DFT results

cubic SrSnO3 (Pm-3m) was studied in DFT (PBE), where its formation energy equals -2.11 eV atom⁻¹.